{"formula": "ordered Sn0.125Ge0.875", "sg": "Imm2, orthorhombic", "case": "neutral germanium vacancy defect (site 5 of 7), 32 atoms per supercell", "xc": "DFT-HSE06", "electronic DOS in a window of about ±0.4 eV centered on the Fermi energy [states/eV per atom]": 0.139}